Simulation summary

* silicon vacancy close to the Si(001)/Si$_{3}$N$_{4}$ interface, 1.2 Å into Si from interface 1, site bonded to 2 N and 2 Si: TASK (remark: one site in one model; shallow levels aren't counted; the defect moves or rebonds away from this site; includes a wider rearrangement of the stack; its rebonding leaves an atom further out short of a bond) preferred charge state for a Fermi level at the Si valence-band edge 0.00 e, stable charge state at the Si CBM -1 e
* a-Al$_{2}$O$_{3}$ (7.2 OH/nm²), C atom (in a molecule with no bond to the surface; bonded to O and Ru; one of 3 alike) of intact adsorbed tricarbonyl(1,3-cyclohexadiene)ruthenium, 0.90 nm⁻² coverage: r2SCAN ΔSCF on r2SCAN+rVV10 geometries (remark: its lab check passed, but had no case like this; one small patch, and a learned potential made the glass; the surface is metastable, as it has a lower form) BE(C 1s) relative to E$_{vac}$ of the surface prior to adsorption (single-line experimental calibration) 292.82 eV
* monoclinic ZrO$_{2}$, Nb$_{Zr}$–Vac$_{O}$ complex, charge-state-specific ground-state geometry: DD-r2SCAN (remark: the supercell may bias an open shell's anisotropy; not checked against measurements) formation energy shift per percent of tensile biaxial (001) strain, q = -1, at E$_{F}$ = E$_{V}$ -37 meV/%, slope of defect formation energy vs. tensile strain, uniaxial stress along [100], charge -1, Fermi level at the valence band edge -46 meV/%
* dissociation of adsorbed SiH$_{3}$CH$_{3}$ into adsorbed SiH$_{2}$CH$_{3}$ and H on I-covered, Si-terminated tetragonal MoSi$_{2}$(112) (5.6 I nm⁻²), surface cell area 1.24 nm²: harmonic transition-state theory on RPBE//rev-vdW-DF2 (remark: the barrier may be far too high, as the path may not begin at the reactant's lowest pose; the surface itself rearranges; the layer rearranges into a higher form than its reference, and a lower one may exist; the search may have missed a lower arrangement of the layer) decadic logarithm of the reactive sticking coefficient at 300 °C in the absence of blocking by the layer -21.5
* Cl on O's site in amorphous InGaZnO4 of low density (5.53 g/cm³), at an O site originally bonded to Ga at 1.87 Å, In at 2.11 Å, In at 2.24 Å, In at 2.42 Å: HSE06 (relaxed in HSE06) (remark: a learned potential made the glass; not checked against measurements; one site in one model; includes a lasting rearrangement of the glass) Fermi level, counted upwards from the conduction band minimum, at which the ion takes two electrons and parts into a neutral O vacancy and a distant ion (charge +1) 0.21 eV
* tetragonal (P42/nmc) HfO$_{2}$:N,H with anion-site concentrations of 3.12% N and 3.12% H, Hf$_{32}$O$_{60}$N$_{2}$H$_{2}$ cell at its equilibrium lattice parameters: r2SCAN+rVV10 (remark: not checked against measurements) one third of the trace of the optical dielectric tensor 4.90
* zinc-blende GaP in F-43m, Ti on Ga's site, charge -1, spin 1, about Td symmetry, nucleus: P with 4 Ga at 2.35 to 2.36 Å, 5.97 Å from the atom with the most spin, mean of 12 alike: DD-PBE0 on HSE06 geometries N↑ − N↓ in the atom's Voronoi cell 0.004 electrons
* a-InGaZnO (In:Ga:Zn = 3:2:1), O atom (bonded to 2 In and 1 Ga; to 3 In and 1 Ga without the defect; 3.22 Å from the defect) at an O vacancy (charge +2; the missing O was bonded to 2 In and 1 Ga; nearest metals Ga at 2.3 Å, In at 2.5 Å, In at 2.6 Å, Zn at 2.9 Å and In at 3.1 Å): r²SCAN (remark: such values missed their lab check; a learned potential made the glass) ¹⁷O quadrupolar coupling constant C_Q 4.55 MHz, η$_{Q}$ 0.44
* ($\bar{1}$11)-oriented monoclinic HfO$_{2}$ after surface hydroxylation (2.3 × 10¹⁴ terminal and 2.3 × 10¹⁴ bridging OH groups/cm²), surface Hf atom (bonded to 6 O, and to O of the adsorbate; 1.6 Å below the adsorbate-free surface's top heavy atom) beside intact adsorbed RuCpEt(CO)2, 0.76 nm⁻² coverage: r2SCAN on r2SCAN+rVV10 geometries ground-state QTAIM charge of Hf 2.67 e, Q$_{Bader}$ of Hf (final state, incl. core-hole charge) 2.81 e
* the reaction SiH3Cl* → SiH3* + Cl* on Si-terminated TaSi2(10-12) precovered with 7.9 Br per nm², 1.53 nm² cell: r2SCAN+rVV10//rev-vdW-DF2 (remark: the same calculation in rev-vdW-DF2 missed its lab check on clean surfaces' barriers; the surface itself rearranges; the layer rearranges into a lower form than its reference; an adsorbed state may be short-lived; the layer has a lower arrangement that the search missed; the layer rearranges into a higher form than its reference, and a lower one may exist; may include a further rebuilding of the surface) E$_{a}$ of the reverse step, with the products adsorbed apart as the reference 0.85 eV
* β-Si3N4 in P63/m, Ti on Si's site next to interstitial H, net spin 1 μB at charge -2 and 0 μB at charge -3, in a metastable form at charge -2: r²SCAN (remark: the pair isn't bound at some charges; such barriers missed their lab check, and real ones can be far lower) classical electron trapping barrier from configuration-coordinate potential energy curves, defect charge -2 before capture 0.14 eV, electron capture barrier from Marcus theory (initial charge state -2) 0.14 eV, hole capture barrier from Marcus theory (initial charge state -3) 2.38 eV
* gaseous SiMe(CF3), name: methyl(trifluoromethyl)silicon: binary-encounter-Bethe (BEB) theory on G0W0 levels//ωB97X-D3(BJ) (remark: not checked against measurements) total electron-impact ionization cross section Q$_{ion}$(70 eV) 11.0 Å², total electron-impact ionization cross section Q$_{ion}$(100 eV) 11.1 Å², total electron-impact ionization cross section Q$_{ion}$(200 eV) 9.45 Å², total electron-impact ionization cross section Q$_{ion}$(500 eV) 5.89 Å², total electron-impact ionization cross section Q$_{ion}$(1000 eV) 3.66 Å²
* bixbyite In$_{2}$O$_{3}$, Sn$_{In}$–Vac$_{O}$ complex, 6-coordinate In site, mean In–O bond length 2.19 Å, spin-only moments 1 μB (charge +2) and 0 μB (charge +1): r²SCAN (remark: one charge is never the lowest (negative U); the pair isn't bound at some charges; the host also self-traps holes; from an extrapolated curve; such barriers missed their lab check, and real ones can be far lower) hole capture barrier from Marcus theory (initial charge state +1) 0.20 eV
* indium zinc oxide (amorphous, 1 In per 3 Zn), metal atom (of those within 4 Å) whose 1s level changes most at an O vacancy (charge +2): r²SCAN (remark: such values missed their lab check; a learned potential made the glass; some sites include a lasting rearrangement of the glass) mean abs(C_Q) of ⁶⁷Zn for 31 sites with Zn as that atom 41.5 MHz, smallest absolute ⁶⁷Zn quadrupole coupling constant C_Q among 31 sites occupied by Zn 14.5 MHz, greatest magnitude of C_Q = e²qQ/h for ⁶⁷Zn among 31 sites where the species is Zn 63.2 MHz, 1σ spread in the magnitude of C_Q(⁶⁷Zn) across 31 Zn sites 15.8 MHz, size of the quadrupole coupling C_Q of ⁶⁷Zn, mean over the 18 sites where it's bonded to 3 O 53.9 MHz, size of the quadrupole coupling C_Q of ⁶⁷Zn, mean over the 13 sites where it's bonded to 4 O 24.2 MHz
* perovskite BaZrO3, stress-free, space group I4/mcm, pseudocubic axes a ≤ b ≤ c, single domain at 0 K and fixed strain: r2SCAN+rVV10 with PBEsol's Born charges and ε∞ (remark: not checked against measurements; its symmetry isn't settled) b-axis large-signal dielectric constant κ for a ±1 MV/cm field swing 48.4, field-induced polarization along b at 1 MV/cm 4.20 μC/cm², b-axis energy storage density (ESD) at 1 MV/cm 2.09 J/cm³
* hydrogenated amorphous silicon carbide (SiC:H) with 42% H (modelled as Si40C44H60), reaction Si-Si + CH3OH → Si-OCH3 + H-Si of one molecule with one Si-Si bond, at one 2.47 Å bond picked as typical, with the attacked Si bonded to 3 C and 1 Si, and the leaving Si to 3 C and 1 Si at angles of 94°, 119° and 126° to the bond, with the molecule beside it, before it reacts: r2SCAN+rVV10 (remark: the glass is a bond-switching model) r(Si_attacked···Si_leaving) 2.51 angstrom, Si(attacked)–O(molecule) distance 3.11 angstrom, d(O_molecule–H_transferred) 0.97 angstrom, internuclear distance r from the migrating H to the leaving-group Si 3.02 angstrom
* zinc-blende GaSb in F-43m, interstitial Mn: HSE06 (remark: this charge state isn't settled) nearest-neighbor Mn-Ga distance (charge state +2) 2.69 angstrom, nearest-neighbor Mn-Ga distance (charge state +1) 2.59 angstrom
* Al$_{3}$GaP$_{4}$ in P$\bar{4}$3m, Gd$_{Al}$, ordered compound, μ$_{i}$ set to the pure elements: HSE06 (remark: the guest's 4f shell is frozen; not checked against measurements) formation energy ΔE$_{f}$ with the Fermi level at the center of the bandgap 0.28 eV, most stable charge state with the Fermi level at midgap 0.00 e, formation energy at the VBM for charge state 0 0.28 eV
* GaN, Ge$_{Ga}$–Mn$_{Ga}$ complex, charge +1, spin 2, about C1 symmetry, nucleus: N with 1 Mn at 1.92 Å and 3 Ga at 1.97 Å, 1.92 Å from the atom with the most spin: PBEsol on HSE06 geometries ¹⁴N Fermi contact hyperfine constant -2.10 MHz, dipolar hyperfine coupling T of ¹⁴N (A∥ = A$_{iso}$ + 2T) -1.16 MHz, ¹⁴N quadrupole coupling constant e²qQ/h 0.71 MHz, N↑ − N↓ in the atom's Voronoi cell -0.007 electrons
* Mg and Si co-doped wurtzite GaN (8.33% and 8.33% of cation sites, respectively), Ga$_{40}$Mg$_{4}$Si$_{4}$N$_{48}$ SQS (one configuration), (0001) film strained biaxially by -2%, homogeneous +P to -P or reverse switching through the layered hexagonal structure: r2SCAN+rVV10 (remark: not checked against measurements) switching barrier E$_{b}$ 652.7 meV per formula unit, ΔE(reversed − initial), same dopant site occupancy 2.2 meV per formula unit, P$_{s}$ = ΔP/2 along the c axis 143.4 μC/cm²
* Ru in P6$_{3}$/mmc, vacancy-assisted Sb migration, Ru-site substitutional–vacancy pair, vacancy also on the Ru site: r²SCAN Bader charge of Sb in the lowest-energy configuration 0.41 e, magnetic moment of Sb in the lowest-energy state 0 μB, ground-state relaxation volume 1.6 Å3, minimum Sb-Ru distance in the ground state 2.65 angstrom
* initially bare ZrN(100), after replacing 2.4 N per nm² by O, removal of one surface atom as ZrO2(g), 0.84 nm² cell: RPBE//r2SCAN+rVV10 (remark: not checked against measurements; an upper bound) ΔE$_{removal}$ at the most favorable site found, with any ligands drawn from the surface 8.13 eV
* gallium zinc oxide (amorphous, 1 Ga per 1 Zn), O atom (neighbours Ga at 1.90 Å (which has 4 O), Ga at 1.93 Å (3 O), Zn at 2.06 Å (4 O), Zn at 2.20 Å (4 O); 2.77 Å from the defect) at an O vacancy holding one H (charge +1; as H on metal; the missing O was bonded to 2 Ga and 1 Zn; nearest metals Ga at 1.8 Å, Ga at 2.7 Å, Zn at 3.0 Å, Zn at 3.5 Å and Ga at 3.6 Å): HSE06 on r2SCAN geometries (remark: such values missed their lab check; a learned potential made the glass; the sign means little, as η is near 1) ¹⁷O quadrupolar coupling constant C_Q -1.90 MHz, η$_{Q}$ 0.76
* interstitial O near the interface of amorphous SiO2 on amorphous InGaZnO4 (model 2), 5.2 Å into the amorphous InGaZnO4 from interface 2, bonded to 1 O at charge +2, bonded to 1 Si + 2 Zn at charge -2: HSE06 (remark: one site in one model; shallow levels aren't counted; the defect moves or rebonds away from this site; its depth differs with its charge) stable charge state at the VBM of amorphous InGaZnO$_{4}$ 2 e, stable charge state with the Fermi level at the conduction band minimum of a-InGaZnO$_{4}$ -2 e